r²SCAN predicts that a (0 1 0) slab of příbramite (copper antimony diselenide) in Pnma (slab thickness = 4.0 Å) (remark: doubtful: it includes the strain energy of another functional's geometry) has a surface formation energy of 0.2 J/m2. r²SCAN gives the (010) surface of PdSe2 in Pa-3 (12.7 Å film) a density of states N(E) averaged over approximately E$_F$ ± 0.2 eV of 0.379 states/eV per atom. PBEsol gives VW$_2$Ta$_3$C$_6$ (vanadium tungsten tantalum carbide) in P-6 a crystallographic density D$_x$ of 12.85 g/cm^3, an avg. NN distance r$_{NN}$ of 2.101 angstrom, a length of lattice vector a of 5.164 angstrom, a lattice parameter c of 5.782 angstrom, a mean separation ⟨d⟩ between vanadium and its 6 closest neighbors of 2.081 angstrom and a mean separation ⟨d⟩ between tungsten and its 6 closest neighbors of 2.133 angstrom. PBEsol predicts that Pb$_2$CGe in R3m has an atomic volume of 25 Å^3/atom.